{"formula": "N2/h-BN (single molecule, free-standing monolayer, vacancy of one N and its three neighbours, 6 rim atoms replaced by O)", "xc": "transition-state theory on HSE06-D3(BJ) on r2SCAN+rVV10 geometries", "remark": "not checked against measurements; rough, by a factor of ten or more; no tunnelling", "decadic logarithm of the sheet penetration rate (s⁻¹ per opening, from free gas at 1 bar, 25 °C)": -10.5, "decadic logarithm of the sheet penetration rate (s⁻¹ per opening, from free gas at 1 bar, 400 °C)": -1.9}